DFT results

Compound & System & Theory & Substitution energy E$_{sub}$ [eV] \\
\hline
A15 V$_3$Pd & point defect $\mathrm{Si_{V}}$, on 1 of 24 sublattice sites & DFT-PBEsol & -1.01 \\